formula	symmetry	system	functional	remark	⁵³Cr dipolar hyperfine coupling A_dip (A∥ = A_iso + 2A_dip) [MHz]
BN	No. 216	Cr_B, charge 0, spin 3/2, about C2v symmetry, nucleus: Cr with 4 N at 1.81 to 1.82 Å, part of the defect and with the most spin	r2SCAN on HSE06 geometries	transition-metal guests' couplings missed their lab check; the orbital term is left out, and may be large; in a test radical the isotropic part was over 25% off the all-electron value	4.68